Relaxed structures from a DFT study of the reaction Si-O + CH3OH → Si-OCH3 + H-O of one molecule with one Si-O bond in organosilicate glass (SiCOH) with one methyl group to each Si (modelled as Si22C22O33H66)

They can include metastable forms, forms that only their symmetry keeps from distorting, and reference structures, such as a clean host or a free molecule. Many lattices were held, and may come from another functional. Learned potentials proposed many of the starting structures, and made any amorphous part.

A cell of the film after the gas was taken out (22 C, 66 H, 33 O and 22 Si atoms), relaxed in r2SCAN+rVV10:
143
Lattice="11.7805 -0.0868 0.4694 -0.0951 12.0112 -0.5051 0.4679 -0.5009 11.1745" pbc="T T T"
O 1.154 5.586 0.01
O 0.925 10.802 0.282
C 10.52 0.242 0.535
H 10.961 1.244 0.544
Si 2.62 5.698 0.721
H 7.977 9.319 0.745
Si 2.508 10.849 0.666
H 5.545 8.983 0.904
H 2.901 1.269 0.975
H 10.293 3.63 1.142
O 2.871 7.255 1.089
C 8.873 8.805 1.103
H 7.329 11.702 1.101
O 7.279 2.751 1.216
H 9.37 5.131 1.245
H 10.163 0.025 1.548
C 3.189 0.499 1.695
H 4.283 0.477 1.71
H 5.729 7.412 1.691
H 8.546 7.915 1.651
C 9.671 4.239 1.806
C 5.326 8.423 1.82
H 9.38 9.472 1.802
O 2.773 9.776 1.858
H 2.609 3.584 2.013
H 0.843 1.553 2.091
Si 3.502 8.339 2.139
C 2.762 4.645 2.228
H 6.159 0.62 2.401
Si 8.195 3.325 2.443
H 6.388 10.968 2.422
C 6.946 -0.119 2.573
H 10.308 4.577 2.631
H 3.78 4.747 2.624
H 5.87 8.893 2.646
H 2.842 0.793 2.688
C 0.212 2.083 2.806
H 0.482 3.142 2.792
H 10.955 1.914 2.947
H 2.065 4.939 3.018
H 6.827 5.306 2.978
H 11.351 9.086 3.102
O 8.69 2.013 3.297
O 9.313 11.557 3.445
C 7.128 4.397 3.513
Si 8.146 0.561 3.782
H 6.221 3.862 3.813
C 3.129 7.85 3.883
H 9.865 8.501 3.875
H 2.052 7.732 4.04
C 10.756 9.118 4.022
H 3.615 6.903 4.141
H 3.48 11.244 4.175
H 7.647 4.695 4.431
H 4.724 0.566 4.508
Si 0.328 1.402 4.502
Si 10.354 10.853 4.489
O 11.73 11.716 4.503
H 3.491 8.607 4.588
H 11.347 8.662 4.823
H 7.567 8.939 4.882
H 0.588 5.038 5.036
O 1.798 1.647 5.141
H 4.157 4.912 5.103
C 4.125 0.005 5.232
O 7.416 0.741 5.229
H 1.448 9.915 5.369
H 6.681 10.384 5.388
H 4.715 11.524 5.424
C 7.21 9.499 5.755
O 10.972 2.041 5.872
C 1.093 5.053 6.009
H 5.516 5.621 5.995
H 1.753 5.925 6.025
O 9.67 10.923 5.976
Si 2.951 1.092 6.144
H 1.705 4.149 6.083
C 4.574 5.074 6.101
O 6.24 2.837 6.326
H 6.493 8.865 6.285
H 7.778 6.585 6.36
C 1.207 9.658 6.405
Si 7.245 1.601 6.58
H 1.493 8.615 6.57
H 3.876 5.7 6.662
O 3.66 2.421 6.75
Si 8.635 9.994 6.826
Si 4.877 3.473 6.953
H 11.901 9.638 6.993
O 8.655 2.155 7.104
Si 10.252 2.364 7.286
H 8.327 5.179 7.282
O 9.47 8.704 7.325
O 2.266 0.278 7.374
C 8.046 6.232 7.363
O 10.447 3.95 7.579
Si 2.038 10.821 7.563
O 6.576 0.65 7.715
O 10.886 6.54 7.671
Si 11.593 5.075 7.791
H 5.212 7.905 7.832
O 3.536 10.289 7.94
H 7.157 6.3 7.995
Si 9.453 7.234 8.017
O 8.143 10.835 8.136
H 10.785 0.292 8.484
O 5.067 3.72 8.546
H 1.542 7.764 8.5
C 10.908 1.362 8.672
H 11.974 1.554 8.835
O 0.412 4.962 8.829
H 2.917 6.688 8.838
C 5.423 8.303 8.829
H 6.509 8.397 8.939
O 1.187 11.019 8.929
H 7.812 3.832 8.966
Si 7.072 -0.125 9.056
Si 4.599 9.932 9.119
H 2.242 2.804 9.238
O 5.712 11.121 9.185
C 2.055 7.199 9.285
H 3.152 1.323 9.56
H 10.373 1.605 9.595
O 9.37 7.435 9.629
H 5.082 7.56 9.558
C 2.953 2.334 9.926
Si 4.5 3.33 10.023
C 8.098 3.774 10.018
Si 0.897 5.97 10.022
H 2.431 7.906 10.027
O 7.669 0.921 10.131
H 9.19 3.725 10.067
O 11.327 9.097 10.348
H 7.785 4.712 10.495
O 3.842 9.885 10.545
Si 12.116 10.476 10.704
Si 7.286 2.345 10.845
O 5.663 2.506 10.807
O 4.224 4.734 10.814
Si 10.387 7.859 10.835
H 2.452 2.261 10.897
H 10.128 -0.251 11.033
O 11.372 6.598 11.155
